{"formula": "AuCuNi2", "sg": "No. 99", "xc": "PBEsol+DMFT", "largest paramagnetic-state d-shell local moment at long times [μB]": 0.358, "largest instantaneous d-shell magnetic moment [μB]": 1.022}